First-principles data

With PBEsol, from the optical spectrum, we obtain for cubic CdTh2Te (No. 225) (wavelength: 633, thickness: 10) an intraband plasma frequency of 4.18 eV.
With HSE06, we obtain for monoclinic NbSr2N3 (No. 15) a calculated direct gap Eg^dir of 3.40 eV.
Calculations on orthorhombic GaLaCaO4 (No. 36) with r2SCAN (remark: without LO-TO splitting) yield a highest-frequency Γ mode without LO–TO splitting of 766 1/cm.
Calculations on hexagonal SnOsPa (No. 189) with r2SCAN yield a magnetic moment per atom of 0.0 μB per atom.